Calculated properties

Compound & Space group & Method & Surface energy [J/m²] & Work function [eV] \\
\hline
Sc$_3$SiC & No. 221 & r2SCAN, for its lowest face & 1.40 & 3.31 \\